Calculated properties

formula, system, method, remark, "binding energy of occupied level 13 (counted from the highest, with levels of like energy grouped) [eV]", "binding energy of occupied level 14 (counted from the highest, with levels of like energy grouped) [eV]", "binding energy of occupied level 15 (counted from the highest, with levels of like energy grouped) [eV]", "binding energy of occupied level 16 (counted from the highest, with levels of like energy grouped) [eV]", "binding energy of occupied level 17 (counted from the highest, with levels of like energy grouped) [eV]", "binding energy of occupied level 18 (counted from the highest, with levels of like energy grouped) [eV]"
gaseous Ru(C2Me2)(CO)3, name: (2-butyne)tricarbonylruthenium, G0W0@ωB97X-D3(BJ)//ωB97X-D3(BJ), not checked against measurements, 16.4, 18.8, 21.7, 23.6, 24.9, 34.5